Calculated properties

r2SCAN+rVV10 predicts that the (0001) surface of TlSbO3 (P6322) has a surface energy per unit area of 0.1 J/m².

DFT (r2SCAN) predicts that hexagonal Cu9Al3Ge (P6_3/m) has a bulk elastic modulus of 144 GPa.

strained cells' stresses (r2SCAN+rVV10) gives monoclinic AuSbTe (C2/c) (temperature: 600, bands: hse06, carriers: holes, doping: 19) a longitudinal elastic stiffness given to AMSET of 72 GPa.

r2SCAN+D4 predicts that a (01-13)-oriented hexagonal Sb2Te surface has a workfunction of 4.3 eV.

a fit to the RPA's screening (on r2SCAN's bands) gives tetragonal AgCuAl2Te4 (I-4) an inverse screening length of 1.17 Å⁻¹.

DFT (r2SCAN) gives hexagonal Ti3Cr2Ge3 (P6_3/mcm) a dω/dP of the highest-frequency Γ-point mode of 3.96 cm⁻¹ per GPa, a Gruneisen parameter of the highest-frequency Gamma-point phonon of 1.41, a pressure coefficient of the highest-frequency Raman mode of 3.71 cm⁻¹ per GPa, a smallest zone-centre mode Grüneisen parameter γ_i (ω > 50 cm⁻¹) of -0.47, a bulk modulus B under hydrostatic conditions of 116 GPa and a highest Γ-point phonon frequency without LO–TO splitting of 325 cm^-1.

HSE06 with spin-orbit coupling gives tetragonal carbon diselenide (I-42d) a difference between the direct and fundamental band gaps (HSE06+SOC) of 0.63 eV and a HSE06 band gap reduction due to spin-orbit coupling of 0.03 eV.

r2SCAN+rVV10 predicts that a (130)-oriented orthorhombic YGe3 surface (Cmcm) has a workfunction of 4.1 eV.

r2SCAN+U predicts that LiNiO2 (C2/m) has a magnetic moment of 0.0 μB per atom.

DFT (r2SCAN) predicts that monoclinic YSb3Se6 (P2_1/c) has a bulk elastic modulus of 19 GPa.

DFT (r2SCAN) gives monoclinic LiGaTi2O6 (Cm) a bulk elastic modulus of 183 GPa.

the bands' velocities (r2SCAN, with PBEsol's spin-orbit correction) gives orthorhombic Ta2Mo4C3N3 (Imm2) (spin-orbit: if heavy) an ω_p (r2SCAN + SOC correction, if any) of 2.82 eV.

DFT (PBEsol) predicts that a (100)-oriented tetragonal HfTiN2 surface (I4_1/amd) has a surface energy per unit area of 1.6 J/m².

DFT (r2SCAN) gives orthorhombic lanthanum orthoborate (Pnma) a G of 52 GPa and a tensile modulus of 135 GPa.

r2SCAN+U predicts that triclinic Ta2V4O9 (P-1) has a formation energy from the elements of -2.6 eV/atom.

Boltzmann transport at a constant relaxation time (r2SCAN's bands fitted to HSE06's, with spin-orbit coupling) predicts that orthorhombic Mg3BiSb5 (I2_12_12_1) (temperature: 900, bands: hse06) has a Seebeck coefficient S at 900 K and zero doping of -313 μV K⁻¹.